First-principles data

Task: estimate the HSE06 at r2SCAN's lattice result for a pair made of an oxygen vacancy defect and the hydrogen interstitial (Vac_O–Hᵢ) in zircon-type HfSiO₄ (charge state -2, C1 symmetry).
Answer: bond length H-Hf (the shortest at the defect, 96-site cell, one k-point) 1.845 Å